Within r2SCAN, hexagonal perovskite Ba₃LaO₉Ru₂ is found to have a ρ of 6.40 g/cm³, a ΔE vs. competing phases of -2 meV/atom and a cohesive energy of 5.66 eV/atom.
Within r2SCAN, GdIn₃₁O₄₈ (space group R3̄, #148) is found to have a bulk elastic modulus of 168 GPa.
InLiMg₁₄S₁₅Se (space group P2/m, #10) was studied in HSE06, where its formation energy from the elements equals -1.50 eV/atom.
Within r2SCAN, the (110) surface of GdPd6Sn (space group Fm-3m) is found to have a surface formation energy of 1.47 J/m^2.
Ta9S (space group Amm2) was studied in r2SCAN+D4, where its ρ equals 15.77 g/cm³, its ΔE vs. competing phases equals 52 meV/atom and its electronic DOS g(EF) equals 0.97 per eV per atom.
Within r2SCAN, K₂PdSe₄Sn (space group I4/mcm, #140) is found to have a mean atomic volume of 27.9 Å³ per atom.
Within r2SCAN, Mo₂Tc₂Ti₃(021) surface (space group Cmcm, #63) is found to have a surface formation energy of 2.72 J/m^2.
InLa₄RbTe₄(001) surface (space group C2/m, #12) was studied in r2SCAN+rVV10, where its surface formation energy equals 0.51 J/m^2.
Within r2SCAN+rVV10, cadmium diarsenide (space group I4₁22, #98) is found to have a ρ of 5.83 g/cm³, a ΔE vs. competing phases of -25 meV/atom and a cohesive energy of 2.62 eV/atom. As measured, it has a density of 5.64 g/cm³ (tetragonal).
CsLi₁₁S₁₆Sb₂Ta₂ (space group P1̄, #2) was studied in r2SCAN+rVV10, where its formation energy from the elements equals -1.16 eV/atom.
Within r2SCAN, LaPd₃Se₄ (space group Pm3̄n, #223) is found to have a formation energy from the elements of -0.99 eV/atom.
Within RPBE, the (110) surface of MnGe (space group P213) (slab: large) is found to have an energy of carbon adsorption with the revised Perdew–Burke–Ernzerhof (RPBE) functional of 2.10 eV, an energy of oxygen adsorption with the revised Perdew–Burke–Ernzerhof (RPBE) functional of 0.04 eV and a DFT-RPBE ΔΔE_ads(C − O) of 2.06 eV.
spinel manganese gallate(100) surface was studied in r2SCAN+U (remark: may be polar), where its surface formation energy equals 1.72 J/m^2.
The (001) surface of Ba4WO7 (space group P21) was studied in the study of adsorption in HSE06+D4 (starting from r2SCAN's structures) (remark: at this coverage), where its H* adsorption energy ΔE_ads (hybrid DFT, HSE06+D4) equals 0.18 eV.
Within r2SCAN, BLa₃N(100) surface (space group Pnma, #62) is found to have a workfunction of 2.47 eV.
tricalcium tungstate (space group R3, #146) was studied in HSE06, where its formation energy from the elements equals -2.83 eV/atom. In the lab, Ca3WO6 (P21/c) shows a formation enthalpy of -2933 kJ/mol (298 K).
Be₅CoNi₄ (space group R3̄m, #166) (slab: large) was studied in RPBE (remark: −0.91 eV on another face), where its energy of nitrogen adsorption with the revised Perdew–Burke–Ernzerhof (RPBE) functional equals -1.24 eV.
Within r2SCAN, Cu₃Ge₂La₄O₆ (space group C2/m, #12) is found to have a mean atomic volume of 16.0 Å³ per atom.
Within r2SCAN+U+rVV10, the (0001) surface of Na3Cu(NO3)4 (space group R-3) is found to have a surface formation energy of 0.33 J/m^2.
Ag2ZnGeTe4 (space group I-4) was studied in HSE06+D3, where its calculated band gap equals 1.05 eV.
Within r2SCAN+rVV10, GeSi₃ (space group P4̄m2, #115) is found to have a modulus of rigidity (G) of 66 GPa and an elastic modulus of 160 GPa.
Within r2SCAN+rVV10, InS₆Ta₃ (space group R32, #155) is found to have a mean atomic volume of 22.1 Å³ per atom.
Within r2SCAN+U, Cu₆Nb₉OPb₆ (space group Immm, #71) is found to have a ρ of 9.63 g/cm³ and an electronic DOS g(EF) of 0.52 per eV per atom.
Within r2SCAN+rVV10, AlAs₂NaSe₂Sr₃ (space group P2/m, #10) is found to have a ρ of 4.20 g/cm³, a ΔE vs. competing phases of 24 meV/atom and a cohesive energy of 4.04 eV/atom.